low-temperature Mn4Al11, (1-20) surface plane by DFT-r2SCAN -> surface formation energy 1.52 J m-2
CaFeO(AsO4) (P2_12_12_1), (010) surface plane by r2SCAN+U -> surface formation energy 0.71 J m-2